Calculated properties

Calculations on a surface Mg atom (bonded to 5 O, and to F of the adsorbate; 2.2 Å below the adsorbate-free surface's top heavy atom) beside reacted CF2 (split into CO (with O from the slab, on Mg) and 2 × F (on Mg)) on pristine MgO (100) facet (adsorbed at an areal density of 0.71/nm²) with r2SCAN+rVV10 (remark: other products may be lower) yield a minimum Mg–O bond length of 2.06 Å, a maximum Mg–O bond length of 2.11 Å and a Mg–F bond length to the adsorbate of 2.06 Å.